{"formula": "Zr diffusion along the coincidence interface of Cu(001) with TiN(001)", "case": "matched at 13:9 surface cells, rotated by 33.7°, TiN strained by 1.5% and 1.5%", "xc": "DFT-PBEsol", "remark": "the same calculation in r2SCAN missed its lab check; an idealized interface", "solute segregation energy from the preferred site in bulk copper (negative for binding) [eV]": -1.43}
{"formula": "chlorine diffusion along the CSL heterointerface of Cu(111) and β-phase Si3N4(0001)", "case": "commensurate 9:1 interface supercell, rotated 0°, Si3N4 strained -0.3%/-0.3%", "xc": "RPBE", "remark": "the same calculation in r2SCAN missed its lab check; an idealized interface", "solute segregation energy from the preferred site in bulk copper (negative for binding) [eV]": -1.78}